DFT results

| Crystal | Space group | System | Method | E_surf [J/m²] |
|---|---|---|---|---|
| CsHgSbSe₃ | Cmc2₁, No. 36 | (130) slab | DFT-r2SCAN | 0.14 |
| Cu₂Ge₄Tb₃ | C2/m, No. 12 | (001) slab | DFT-r2SCAN | 1.19 |
| Al₂O₄Pb | Ama2, No. 40 | (011) slab | DFT-r2SCAN | 1.22 |
| La₂O₅Zr | Pnma, No. 62 | (216) slab | r2SCAN+rVV10 | 1.14 |